When La$_5$PdBi$_2$ [Pnma] is calculated with r²SCAN+rVV10, the site moments (Pd) is 0.05 μB.
When Fe$_2$OsBr$_8$ [C2/m] is calculated with r²SCAN+U+rVV10, the site moments (Fe) is 3.48 μB and the site moments (Os) is -1.20 μB.
When ordered Rb$_{0.25}$Na$_{0.75}$O$_2$ [I4/mmm] is calculated with r2SCAN, the site moments (O) is 0.33 μB.
We ran r²SCAN+U on Zn$_2$MnF$_6$ [R3] and found that its site moments (Mn) is 4.22 μB.
We ran r2SCAN on AlCr4Se8 [F-43m] and found that its site moments (Cr) is 2.85 μB.
We ran r²SCAN+rVV10 on Y$_2$Sc$_2$CBr$_4$Cl [C2/m] and found that its site moments (Sc) is 0.08 μB.
When VCr$_3$Al$_2$ [P4mm] is calculated with r2SCAN, the site moments (V) is -1.42 μB.
We ran r2SCAN on Co$_3$NiAs$_4$ [Pm] and found that its site moments (Ni) is 0.10 μB.